Computed values

1. 4H-SiC (P63mc), Ge on Si's site next to interstitial H, 4H polytype, charge 0, spin 1/2, on the quasi-cubic site of Si, about Cs symmetry: HSE06 (remark: this charge is never the stable one) total spin population on the C atoms 0.35 electrons, total spin population on the Ge atoms 0.00 electrons, total spin population on the H atoms 0.49 electrons, total spin population on the Si atoms 0.16 electrons